DFT results

optB88-vdW//r2SCAN+rVV10 predicts that the reaction O-H* + Hf(OtBu)4 → O-Hf(OtBu)3* + tBuOH (Hf(OtBu)4 = tetrakis(tert-butoxo)hafnium) at a full inhibitor layer of acetic acid (bound by AcOH + OH* → C2H3O2* + H2O; 3.4 per nm²) on a-SiO2 (4.1 OH/nm²) (simulation cell cross-section 1.45 nm²) (remark: not checked against measurements; an unconfirmed saddle; one patch of a glass that a learned potential made; the slab has a lower form) has a ΔE‡ relative to the separated reactants of -0.86 eV and a reaction barrier from the adsorbed state of 0.72 eV.
HSE06-D3(BJ)//r2SCAN+rVV10 with a ωB97M-V cluster correction predicts that the reaction C2H2(g) → C2H2* (addition to dangling bonds; one C atom bonds to each site) at the two atoms of the upper terrace's last dimer (bare Si and bare Si) on otherwise hydrogen-covered silicon (001)-(2×1) surface with SB steps in the rebonded configuration (periodic surface cell, 4.73 nm²) (remark: not checked against measurements) has a reaction energy with the separated reactants as the zero of energy, to the product of -3.11 eV.
HSE06-D3(BJ) gives the band of the N-H stretch of weakly hydrogen-bonded NH bonded to two Si (one mode per cell) at the reacting site before the step N-H* + SiMe3Cl → N-SiMe2Cl* + CH4 on NH2/NH-terminated β-Si3N4(0001) (6.0 NH2 nm⁻², 6.0 NH nm⁻²) (supercell cross-section 1.5 nm²) an average length of the stretching bonds of 1.018 Å.
LAK on r2SCAN geometries predicts that an O atom (neighbours Ga at 1.82 Å (which has 3 O), Zn at 2.05 Å (4 O), Zn at 2.15 Å (4 O), In at 2.53 Å (5 O); 2.06 Å from the defect) at an O vacancy (charge +1; the missing O was bonded to 2 Ga and 1 Zn; nearest metals Ga at 1.6 Å, Ga at 1.8 Å, Zn at 2.0 Å, Zn at 3.1 Å and Ga at 3.7 Å) in amorphous InGaZnO4 of low density (5.24 g/cm³) (remark: not checked against measurements; a learned potential made the glass; this form is never the stable one in HSE06) has an isotropic ¹⁷O hyperfine constant a_iso of -41.0 MHz, a smallest-magnitude principal value of the ¹⁷O hyperfine tensor of -25.8 MHz, a ¹⁷O hyperfine principal value (intermediate in magnitude) of -26.1 MHz and a largest-magnitude principal value of the ¹⁷O hyperfine tensor of -71.2 MHz.
r2SCAN-D4//ωB97X-D3(BJ) gives the OH + O⁻ channel of DEA to gaseous HO2 (parent molecule: hydroperoxyl radical) (remark: not checked against measurements) a 0 K thermochemical limit for the reaction of 1.46 eV.
ωB97M-V/SMD//B3LYP-D4 with 12 explicit outer waters predicts that the reaction [Zn(NH3)4]²⁺ + NH3 ⇌ [Zn(NH3)5]²⁺ in aqueous solution (remark: this method missed its lab check; the method's mean absolute error on like measurements is 1.8 log units) has a log10 of the association constant at 25 °C of 1.2 and a standard-state reaction Gibbs free energy (25 °C) of -7.1 kJ/mol.
r2SCAN molecular dynamics gives a recoiling O atom in MgO (Fm-3m) (bonded to 6 Mg, 184-atom cell at 0 K, kicked along [-0.38 0.53 1], 33° from pointing at a bonded neighbour, on a line that passes 1.1 Å from the Mg atom 1.8 Å ahead) (remark: this method missed its lab check in oxides; from the kinematics of one head-on collision with a free atom) a lowest H ion impact energy that can deliver the threshold recoil for any residual damage of 153 eV, a lowest He ion impact energy that can deliver the threshold recoil for any residual damage of 53.4 eV, a lowest B ion impact energy that can deliver the threshold recoil for any residual damage of 35.5 eV, a lowest F ion impact energy that can deliver the threshold recoil for any residual damage of 34.5 eV, a lowest Ar ion impact energy that can deliver the threshold recoil for any residual damage of 41.9 eV and a lowest As ion impact energy that can deliver the threshold recoil for any residual damage of 59.0 eV.
a collision-limit estimate on r2SCAN-D4//PBE0-D3(BJ) gives the gas-phase reaction GaMe2(OSiH3) → GaMe2 + OSiH3 (remark: not checked against measurements) an upper-limit estimate of log10(k_∞ / s⁻¹) at T = 200 °C of -32.1, an upper-limit estimate of log10(k_∞ / s⁻¹) at T = 300 °C of -23.3 and an upper-limit estimate of log10(k_∞ / s⁻¹) at T = 400 °C of -17.1.
r2SCAN+rVV10 predicts that an inhibitor layer of tris(dimethylamino)(methyl)silane (bound by SiMe(NMe2)3 + H* → SiC5H15N2* + C2H7N) on a-HfO2 (6.7 OH/nm²) (1.19 nm² surface unit cell, packing density 0.8 molecules/nm²) (remark: one patch of a glass that a learned potential made; this layer may not form) has a mean silicon-oxygen bond length to the surface of 1.60 Å, a mean charge of a molecule's largest adsorbed fragment from Bader analysis of 0.89 e and a supercell dipole moment change from the uninhibited surface, positive when the positive end points to the vacuum of 0.32 e Å.
r2SCAN+rVV10 gives a neutral N atom on Si's site in H-covered 4H-SiC(0001) (0.98 nm² cell) a change in the cell's outward dipole (with N in the top atomic layer, without that site's H, from the slab with N in the fifth atomic layer) of -0.05 e Å.
PBE0-D3(BJ)//ωB97X-D3(BJ) gives the gas-phase dissociative ionization e⁻ + C2F3Br → CF2CBr⁺ + F + 2 e⁻ (parent molecule: bromotrifluoroethylene) (remark: a ground state's spin is unsure) a 0 K thermochemical limit for the reaction of 14.18 eV.
RPBE predicts that hexagonal AlN (aluminum nitride) (P63mc) (wurtzite, uniaxial tension along [10-10], all other stress components relaxed) has a true stress at 15% elongation of 37.9 GPa, a true stress at 16.2% elongation of 39.5 GPa, a true stress at 16.9% elongation of 39.8 GPa and a true stress at 17.2% elongation of 39.6 GPa.